Calculated properties

La2SiO5 (space group C2/c), +3% biaxial strain in the (001) plane by HSE06 (remark: doubtful) => hole mass (harmonic mean over directions) 2.124 m_e